Calculated properties

- Sr2CaPt6PdB2 in C2/m, Al substitutional on Pt, 1 in 18: DFT-r2SCAN cell parameter a 9.631 Å, b-axis lattice constant 5.532 Å, c lattice constant 8.399 Å, mean distance between the dopant and its 2 nearest neighbours 2.393 Å, relative change in mean atomic volume 0.300 %
- Mg2La3Al7 in R-3m, In substituting for Al (7-fold site), 1 in 28: DFT-r2SCAN cell parameter a 5.793 Å, c lattice constant 27.52 Å, mean distance between the dopant and its 7 nearest neighbours 2.932 Å, relative change in mean atomic volume 0.680 %